Calculated properties

r²SCAN predicts that TaV5 (space group #164) has a density of 8.550 g/cm³, an avg. NN distance r_NN of 2.578 Å, a lattice parameter a of 4.297 Å, a lattice parameter c of 5.291 Å and an average of the 8 shortest interatomic distances from the Ta site of 2.656 Å.

MS-B86bl predicts that FeTaSe3 (space group #11) (remark: not the ground state) has a total magnetic moment per atom of 0.6 μB/atom.

HSE06 predicts that NaAuHPS4 (space group P1) (remark: doubtful: the cell and its end members may not have kept one structure) has a ΔH_mix relative to Au2HPS4 (P1) and Na2HPS4 (P1) of 0.303 meV/atom.

PBEsol predicts that Nb2Se5 (space group #15) has a bulk modulus K of 47 GPa.